crystal; symmetry; system; method; remark; migration barrier for diffusion within the (001) plane (without zero-point energy) [eV]; migration barrier for diffusion within the (001) plane (with zero-point energy from r2SCAN) [eV]
molybdenum monophosphide (MoP); #187; O diffusing interstitially; PBEsol on rescaled r2SCAN geometries; not checked against measurements; 2.25; 2.23
Ru2Al3; #139; Br diffusing interstitially; RPBE on rescaled r2SCAN geometries; "not checked against measurements; the small cell strains the interstitial, raising its energy; the small cell strains the saddle, raising its energy; reaching this path from the most stable site may cost more"; 1.91; 1.90
tungsten monocarbide (WC); #187; B diffusing interstitially, pathway passes through substitutional B on the C site, with the C atom kicked out; PBEsol on rescaled r2SCAN geometries; "not checked against measurements; a lower path may have been missed"; 4.35; 4.31
niobium disilicide (NbSi2); #180; C diffusing interstitially; PBEsol on rescaled r2SCAN geometries; "not checked against measurements; by separate channels that join only at a higher energy"; 0.95; 0.94